First-principles data

We ran HSE06 on the (110) surface of Pd3AuZn4 in P4/mmm (6.1 Å film) and found that its density of electronic states g(E) within roughly 0.2 eV on either side of the Fermi level is 0.265 states/eV per atom.

We ran HSE06 on a (11-20) slab of Ba2BiI in R-3m (12.6 Å film) and found that its E_vac − E_VBM is 3.5 eV.

We ran r2SCAN on a (0001) slab of D019 Ir3W in P63/mmc (8.8 Å film) and found that its density of electronic states g(E) within roughly 0.2 eV on either side of the Fermi level is 0.697 states/eV per atom.

We ran r2SCAN on a (110) slab of GaPd4Y5 in P4/mmm (9.8 Å film) and found that its mean nearest-neighbor separation is 2.886 angstrom, its height difference between the highest and lowest nuclei in the film is 7.560 angstrom and its smallest interatomic separation is 2.800 angstrom.

We ran PBEsol on a (11-20) film of NiSnBi (about 8 Å thick (on the ordered crystal's own axes)) (remark: doubtful) and found that its density of electronic states g(E) within roughly 0.2 eV on either side of the Fermi level is 0.463 states/eV per atom.

When Ba2CdP2 in Cmc21 is calculated with PBEsol, the formation energy is -0.9 eV atom⁻¹.

We ran r2SCAN on the (001) surface of BaTeS3 in Pnma (11.0 Å film) and found that its EA is 2.8 eV.

We ran r2SCAN on Si_{In} (site 3 of 4) in AsIn3Sb2 in P-4m2 (1 in 12) (remark: doubtful) and found that its energy of substitution is 1.4 eV.

When P substituting for S (3-fold site) in Tl2Cu2ZrS4 in P-1 (1 in 12) is calculated with r2SCAN, the energy of substitution is 1.9 eV.

We ran MS-PBEl on In3Ga21Te10Br2S12 in P31m (middle pair) (remark: doubtful: it includes the strain energy of another functional's geometry) and found that its defect pairing energy (negative when pairing is favourable) is -0.022 eV.

We ran PBEsol on Pb_{Al} in AlCu4 in P213 (25% Pb) and found that its density of electronic states g(E) within roughly 0.4 eV on either side of the Fermi level is 0.240 states/eV per atom.

We ran LDA (VWN) on BaINaO6Sr in F-43m (remark: doubtful: it includes the strain energy of another functional's geometry) and found that its ΔH_mix relative to NaBa2O6I (Fm-3m) and NaSr2O6I (Fm-3m) is 6.320 meV/atom.

When CaPb4Se5 in I4/m is calculated with r2SCAN, the formation energy is -1.0 eV atom⁻¹.

We ran rev-vdW-DF2 on a (100) slab of MoPd3 in I4/mmm (3.8 Å film) and found that its WF is 5.3 eV.

When a (010) slab of NaNiO2 in P21/c (9.0 Å film) is calculated with HSE06, the EA is 3.3 eV.

We ran HISS+SOC on the (010) surface of K2PdS2 in Cmc21 (17.2 Å film) and found that its EA is 2.3 eV.

We ran PET-MAD-S 1.6 (machine-learned potential) on As4BeGeSiZn in C2 and found that its polycrystalline transverse sound velocity is 3.174 km/s and its Debye temperature (elastic) is 380.7 K.

When a (11-20) slab of 2H-Au (8.6 Å film) is calculated with mBEEF (remark: doubtful: the k-mesh, or the interpolation on it, may be too coarse), the WF is 5.2 eV. In the lab, Au (Fm-3m) shows a work function of 5.1 eV (photoelectric).

When N substituting for C in MgTi2C in R-3m (1 in 7) is calculated with BLYP (remark: doubtful: it includes the strain energy of another functional's geometry), the energy of substitution is -1.4 eV.

We ran HISS on Hf_{Ta} (next to 7 Al, 5 Cu, 1 Ta and 3 W) in Al4Cu4Ta3W in Cm (1 in 9) and found that its density of electronic states g(E) within roughly 0.4 eV on either side of the Fermi level is 0.284 states/eV per atom.

When Po3SSr4 in Pm-3m is calculated with HSE06, the calculated VBM–CBM gap is 2.4 eV.

When a (010) slab of RhSc3 in Pnma (4.2 Å film) is calculated with vdW-DF2 (remark: doubtful: it includes the strain energy of another functional's geometry), the surface energy per unit area is 1.3 J/m².

We ran r2SCAN+D4 on delta-Sb2Te and found that its density of electronic states g(E) within roughly 0.4 eV on either side of the Fermi level is 0.150 states/eV per atom.

When a (100) slab of MnNi3 in I4/mmm (8.8 Å film) is calculated with r2SCAN, the density of electronic states g(E) within roughly 0.2 eV on either side of the Fermi level is 0.688 states/eV per atom, the spin polarization ratio near the Fermi energy is -68.75 % and the largest on-site spin moment is 4.086 μB.

We ran LDA on Ag2HfS8Sc2Zr in C2/m and found that its mh* (harmonic average over directions) is 0.320 m_e.

We ran r2SCAN on Co2NiPt12 in I4/m and found that its density of electronic states g(E) within roughly 0.4 eV on either side of the Fermi level is 1.020 states/eV per atom, its spin polarization ratio near the Fermi energy is -28.25 %, its largest on-site spin moment is 2.250 μB and its ΔH_mix relative to Pt4Ni (I4/m) and Pt4Co (I4/m) is -3.607 meV/atom.

We ran PBEsol on O_{i}^{0} in LaP2Pt2Sr in P63/mmc (36-atom cell, from the pure elements) and found that its ΔEf is -2.9 eV.

We ran optB88-vdW on a (110) slab of Mg2O8Si3 in C2/m (14.2 Å film) and found that its calculated VBM–CBM gap is 4.3 eV.

When AsBr6CdTl in P312 is calculated with HISS+SOC, the me* is 0.89 m_e.

We ran PBEsol on CoIr2Mo2Si4 in Imm2 and found that its density of electronic states g(E) within roughly 0.4 eV on either side of the Fermi level is 0.522 states/eV per atom and its ΔH_mix relative to Mo2Co3Si4 (Imm2) and Mo2Ir3Si4 (Imm2) is 24.12 meV/atom.

When Y_{Hf} in CuGe2Hf in P4/nmm (1 in 8) is calculated with optPBE-vdW (remark: doubtful: it includes the strain energy of another functional's geometry), the energy of substitution is -0.2 eV.

When Pb2CdSSe2 in C2 is calculated with MS-PBEl, the mean atomic volume is 27 Å³/atom.